Calculated properties

Crystal  Space group  Case  Method  Remark  Result
cubic Si  No. 227  90° Shockley partial dislocation with an Zn interstitial, Burgers vector 1/6⟨112⟩, line along ⟨110⟩, glide plane (111), core structure: glide set, with the single-period reconstruction, one defect per 15.4 Å of line  r2SCAN  -  distance from Zn to its nearest atom (at the core, charge 0) 2.45 Å; Löwdin charge of Zn (at the core, charge 0) 1.15 e; distance of its best site from the core's centre (charge 0) 1.2 Å; excess Voronoi volume of its best site in the clean core (charge 0) 1.8 %
amorphous gallium-zinc oxide (5:1 Ga:Zn)  -  O atom (bonded to 2 Ga and 1 Zn; 2.70 Å from the defect) at an O vacancy with one H 2.9 Å away (charge -1; as H on metal; the missing O was bonded to 3 Ga; the metals nearest to the vacant site are Ga at 1.5 Å, Ga at 1.6 Å, Ga at 2.1 Å, Ga at 3.1 Å and Ga at 3.5 Å)  HSE06 on r2SCAN geometries  such values missed their lab check; a learned potential made the glass; metals trap two of the electrons  quadrupole coupling C_Q of ¹⁷O 5.67 MHz
solid Sn(C16H36N3O)2 (C16H36N3O has SMILES CC(C)(C)NCC([O-])(CNC(C)(C)C)CNC(C)(C)C)  -  P21/c phase, molecular solid, 4 formula units in each primitive cell  r2SCAN-D4//rev-vdW-DF2  the same calculation in rev-vdW-DF2 missed its lab check on differences between like compounds  static sublimation energy (no vibrations) 148.6 kJ/mol; sublimation enthalpy at 298 K (estimated as the static energy minus 2RT) 143.6 kJ/mol; D4 dispersion part of the static sublimation energy 110.0 kJ/mol
m-ZrO₂(1̄11) (bare, then O exchanged for 2 F, 0.8/nm²)  -  recoil ejection of F from the surface, F sitting 0.18 Å below the top atom, 2-fold coordinated to substrate Zr, one run after a 8.194 eV kick straight out along the normal, lateral cell area 1.33 nm², 0 K  r2SCAN molecular dynamics  the fragment may still share charge with the slab where its flight was stopped  kinetic energy of the F along the normal (at 55.68 fs) 2.06 eV